Calculated properties

[DFT-r2SCAN] TlCdAs (P3m1, #156): density = 7.61 g/cm3, E_coh = 2.08 eV atom⁻¹, electronic density of states at the Fermi level N(E_F) = 0.098 per eV per atom
[DFT-r2SCAN] RhMgGe (Pnma, #62): density = 6.81 g/cm3, signed distance to the hull of all other phases (positive above) = -42 meV atom⁻¹, E_coh = 4.28 eV atom⁻¹, electronic density of states at the Fermi level N(E_F) = 0.38 per eV per atom
[r²SCAN+D4] ordered Ga2Ge0.5Si0.5S2 (P3m1, #156): density = 3.88 g/cm3, signed distance to the hull of all other phases (positive above) = 31 meV atom⁻¹
[DFT-r2SCAN] CdCN2 (R3m, #160): density = 4.02 g/cm3, signed distance to the hull of all other phases (positive above) = 125 meV atom⁻¹, E_coh = 4.46 eV atom⁻¹